Calculated properties

At the r²SCAN+SOC level, a neutral In antisite on the Rh site in In3RhCa2 [R-3m] (supercell size: 24 atoms) shows a density of states within about 0.4 eV of the Fermi level of 0.449 states/eV per atom.
At the PBEsol level, a neutral W antisite on the Hf site in WHfN [P3m1] (supercell size: 27 atoms) shows a density of states within about 0.4 eV of the Fermi level of 0.402 states/eV per atom.